DFT results

With r²SCAN, we obtain for Ga8Ni3Y3 (space group C2/m, monoclinic) a mean Bader atomic volume of yttrium of 15.1 Å3, a mean Bader atomic volume of nickel of 16.1 Å3 and a mean Bader atomic volume of gallium of 17.8 Å3.
Calculations on Ba5Mn5O14 (space group Ama2) with r2SCAN+U shifted to the HSE06 gap yield a photon energy hν at the 1 per micron onset of direct absorption of 2.99 eV, a theoretical E_onset − Eg of 0.10 eV, a photon energy hν at the 10 per micron onset of direct absorption of 3.36 eV, a 589 nm absorption coefficient due to k-conserving transitions of 0.00 per μm and an ideal solar cell efficiency for a 0.5 μm thick absorber with direct absorption only of 4.4 %.
Calculations on the 121Sb Mössbauer spectrum of Zr2GeSb (space group R-3m, rhombohedral) with r²SCAN yield a δ(Sb) relative to InSb of 1.49 mm/s, an e²qQ for Sb of 1.01 mm/s, an antimony electric field gradient (Vzz) of -2.31 ×10²¹ V/m² and a quadrupole asymmetry parameter for antimony of 0.00.
Calculations on AgSc8Te3 (space group Pm, monoclinic) with r²SCAN yield a net magnetization of 0.01 μB/atom.